First-principles data

- Ba2NiZn6 [P-3m1]: r2SCAN reflectance (450 nm) 57 %, reflectance (550 nm) 55 %, reflectance (633 nm) 59 %, reflectance (650 nm) 60 %
- SrSn2Bi2 [P21/m]: r2SCAN+rVV10 reflectance (450 nm) 67 %, reflectance (550 nm) 64 %, reflectance (633 nm) 66 %, reflectance (650 nm) 67 %
- Zr3Ir2Sn3 [P-62m]: r2SCAN reflectance (450 nm) 52 %, reflectance (550 nm) 53 %, reflectance (633 nm) 53 %, reflectance (650 nm) 55 %
- La2CuZn4Ga3 [P-4m2]: r2SCAN reflectance (450 nm) 52 %, reflectance (550 nm) 54 %, reflectance (633 nm) 53 %, reflectance (650 nm) 53 %
- Ba3Pd2Au3 [Cmcm]: r2SCAN reflectance (450 nm) 38 %, reflectance (550 nm) 37 %, reflectance (633 nm) 43 %, reflectance (650 nm) 43 %
- Cs3Bi2 [C2/c]: r2SCAN+rVV10 reflectance (450 nm) 31 %, reflectance (550 nm) 25 %, reflectance (633 nm) 22 %, reflectance (650 nm) 21 %
- Ti4TaN4 [I4/m]: r2SCAN reflectance (450 nm) 59 %, reflectance (550 nm) 65 %, reflectance (633 nm) 68 %, reflectance (650 nm) 67 %
- ordered LaGa2.5Al1.5 [Ibam]: r2SCAN reflectance (450 nm) 63 %, reflectance (550 nm) 62 %, reflectance (633 nm) 63 %, reflectance (650 nm) 64 %
- SnTa3S6 [P63/mcm]: r2SCAN reflectance (450 nm) 35 %, reflectance (550 nm) 33 %, reflectance (633 nm) 37 %, reflectance (650 nm) 37 %
- Ti3Ta2C4 [C2/m]: r2SCAN reflectance (450 nm) 46 %, reflectance (550 nm) 51 %, reflectance (633 nm) 50 %, reflectance (650 nm) 50 %
- Ti9W4Co [P63/mmc]: r2SCAN reflectance (450 nm) 55 %, reflectance (550 nm) 57 %, reflectance (633 nm) 58 %, reflectance (650 nm) 58 %
- Mg2Cu2Ga [Immm]: r2SCAN reflectance (450 nm) 59 %, reflectance (550 nm) 55 %, reflectance (633 nm) 73 %, reflectance (650 nm) 75 %
- MgNbAu2 [P4/mmm]: r2SCAN reflectance (450 nm) 48 %, reflectance (550 nm) 54 %, reflectance (633 nm) 59 %, reflectance (650 nm) 58 %
- Ti2Ga2Al [P4/m]: r2SCAN reflectance (450 nm) 48 %, reflectance (550 nm) 50 %, reflectance (633 nm) 52 %, reflectance (650 nm) 52 %
- Y4Ni2Ru [C2/m]: r2SCAN reflectance (450 nm) 53 %, reflectance (550 nm) 51 %, reflectance (633 nm) 51 %, reflectance (650 nm) 51 %
- CaInGa3 [Pmn21]: r2SCAN reflectance (450 nm) 66 %, reflectance (550 nm) 69 %, reflectance (633 nm) 68 %, reflectance (650 nm) 67 %
- Y3Ni7Zn2 [R-3m]: r2SCAN reflectance (450 nm) 54 %, reflectance (550 nm) 60 %, reflectance (633 nm) 64 %, reflectance (650 nm) 64 %
- Pd3InSb8 [R-3]: r2SCAN+rVV10 reflectance (450 nm) 63 %, reflectance (550 nm) 62 %, reflectance (633 nm) 61 %, reflectance (650 nm) 60 %
- HfV6P4 [P-6m2]: r2SCAN reflectance (450 nm) 52 %, reflectance (550 nm) 54 %, reflectance (633 nm) 55 %, reflectance (650 nm) 54 %
- AgAu4Sn [C2/m]: r2SCAN reflectance (450 nm) 67 %, reflectance (550 nm) 75 %, reflectance (633 nm) 77 %, reflectance (650 nm) 78 %
- CaCoC [P21/c]: r2SCAN reflectance (450 nm) 44 %, reflectance (550 nm) 44 %, reflectance (633 nm) 44 %, reflectance (650 nm) 43 %
- La6Mg5Ag [Cmmm]: r2SCAN reflectance (450 nm) 55 %, reflectance (550 nm) 54 %, reflectance (633 nm) 63 %, reflectance (650 nm) 63 %
- Fe2Ni3Rh [Cmmm]: r2SCAN reflectance (450 nm) 64 %, reflectance (550 nm) 65 %, reflectance (633 nm) 65 %, reflectance (650 nm) 65 %
- SrCaAuSn [F-43m]: r2SCAN reflectance (450 nm) 53 %, reflectance (550 nm) 49 %, reflectance (633 nm) 51 %, reflectance (650 nm) 53 %